{"compound": "Zn-Hf co-doped wurtzite AlN with 16.7% Zn and 16.7% Hf on the cation sites", "system": "zero stress, one Al32Zn8Hf8N48 special quasirandom structure (SQS), single-domain", "method": "HSE06", "remark": "not checked against measurements", "piezoelectric constant e33 [C/m2]": 2.11, "piezoelectric constant e31 [C/m2]": -0.64, "piezoelectric constant e15 [C/m2]": -0.29, "e31,f [C/m2]": -1.63}